Calculated properties

bare (111)-oriented copper surface, ordered monolayer of the sulfonic acid C10H5F17O3S (R-SO3H → RSO3* + ½ H2, R = 1H,1H,2H,2H-perfluorodecyl), molecular coverage 3.64 nm⁻², 2 per periodic cell by r2SCAN+rVV10 on rev-vdW-DF2 geometries (remark: not checked against measurements) -> reaction energy per molecule (from the uncoated surface and the gas, negative if favourable) -2.22 eV, work function of the uncoated surface 4.93 eV
diamond (carbon), B–vacancy pair moving on the C sublattice, path: the lowest for long-range travel, charge -1 by DFT-HSE06 (remark: the same calculation in r2SCAN missed its lab check) -> migration volume (positive if pressure raises the barrier) -0.5 Å³, slope of the migration barrier with tensile biaxial strain in the (001) plane (minimum over orientations) -1 meV/%, slope of the migration barrier with tensile biaxial strain in the (001) plane (maximum over orientations) 76 meV/%, slope of the migration barrier with tensile strain under uniaxial stress along [110] (minimum over orientations) -155 meV/%, slope of the migration barrier with tensile strain under uniaxial stress along [110] (maximum over orientations) 230 meV/%
adsorbate-free Cu2O(111), ordered monolayer of the carboxylic acid C13H26O2 (R-COOH → RCOO* + H*, R = dodecyl, H* on a surface anion), molecular coverage 3.23 nm⁻², 1 per periodic cell by rev-vdW-DF2 (remark: a non-stoichiometric surface may be more stable; protons moved, so the layer isn't quite the equation's product; includes a rearrangement of the surface) -> number of gauche bonds in the tails 0 per cell, mean number of bonds to the surface 1 per molecule, bond length from the molecule's O to the surface's Cu 1.86 Å
SiHN(C(CH3)(NCH3))(CH3)* on Ni(111) by rev-vdW-DF2 (remark: this method missed its lab check) -> formation energy (against CH4(g), NH3(g), SiH4(g) and H2(g)) 2.01 eV
Ge(100)-(2×1):H,OH (one of each per dimer, OH at the same end of every dimer in a row), band of the Mo-O stretch of O bonded to Ge and Mo (mixed with the Ge-O stretch of O bonded to Ge and Mo; one mode per cell) at the reacting site after the step O-H* + MoO2Cl2 → O-MoO2Cl* + HCl, lateral cell size 1.3 nm² by rev-vdW-DF2 (remark: not checked against measurements; the product may have lower forms) -> infrared intensity (per cell, field normal to the surface) 62 km/mol
β-Ga2O3 [C2/m], Cr on Ga's site, on the Ga site with 4 O neighbours at a mean 1.84 Å, net spin 1 μB at charge +2 and 2 μB at charge +1, in a metastable form at charge +1 by HISS (remark: the host also self-traps holes; such values missed their lab check) -> vertical photoionization energy (hole release from charge +2) 2.59 eV
otherwise H-covered Si(001)-2×1 with unrebonded SB steps, reaction NH3(g) → NH2* + H* (dissociative adsorption) at two neighbouring atoms of a step's edge (bare Si and bare Si), 4.73 nm² cell by transition-state theory on rev-vdW-DF2//r2SCAN+rVV10 (remark: r2SCAN+rVV10 missed its lab check on barriers; a spin crossing wasn't calculated) -> log10 of the rate constant of crossing the barrier in s⁻¹ (from the adsorbed state, 400 °C) 10.8, log10 of the rate constant of crossing the barrier in s⁻¹ (from the adsorbed state, 600 °C) 11.2, log10 of the rate constant of crossing the barrier in s⁻¹ (from the adsorbed state, 800 °C) 11.6, log10 of the rate constant of crossing the barrier in s⁻¹ (from the adsorbed state, 1000 °C) 11.8
hydroxylated α-Al2O3(0001) with 15.3 bridging OH/nm², reaction OH* + EtSH → SEt* + H2O (surface group's replacement), 1.37 nm² slab cell by RPBE//r2SCAN+rVV10 (remark: not checked against measurements; a lower path may exist; the product isn't quite the equation's) -> activation barrier (from the adsorbed state) 2.63 eV, transition-state energy (relative to the separated reactants) 2.79 eV, reverse barrier (from the adsorbed products) 1.13 eV, overall barrier (largest rise from any state to a later one, desorption included) 2.79 eV
c-indium oxide, In-site Hf, indium site of C2 point symmetry, charge q = +1, scattering from mobile carriers omitted, [defect] = 1 × 10²⁶ m⁻³ by HSE06 (partly with r2SCAN force constants) + T-matrix and Boltzmann transport (remark: the same calculation in r2SCAN missed its lab check on dopants that give free carriers; the defect's scattering is probably a little low) -> lattice thermal conductivity at 300 K (with only the defect's force-constant change) 12.5 W/(m K)
cobalt monosilicide [P213], interstitial Co, lowest-energy non-dumbbell interstitial found, in an open site by RPBE + dilute-defect thermodynamics (remark: not checked against measurements) -> effective (Arrhenius) formation energy at 300 °C (stoichiometric crystal) 4.06 eV, effective (Arrhenius) formation energy at 300 °C (0.2 at.% excess Co) 3.49 eV, effective (Arrhenius) formation energy at 300 °C (0.2 at.% excess Si) 5.20 eV
N impurity replacing O at the 180° DW on (010) in the polar o-phase (Pca2_1) of HfO2, tetragonal order retained and polar layers in registry across the DW, defect charge -1, site (0.25, 0.25, 0.25) of the nonpolar reference cell, O site coordination 4, 1 defect/53 Å² of DW by r2SCAN+rVV10 (remark: not checked against measurements; uncorrected for its images' field, which can attract the wall) -> binding energy to the wall (positive if they attract) 0.005 eV, size of its energy difference between the two domains 0.001 eV
the gas-phase ion-pair formation e⁻ + ZrCl4(NHMe2) → ZrCl3(NHMe2)⁺ + Cl⁻ + e⁻ by B2GP-PLYP-D3(BJ)//ωB97X-D3(BJ) (remark: not checked against measurements) -> thermochemical threshold energy at 0 K 7.13 eV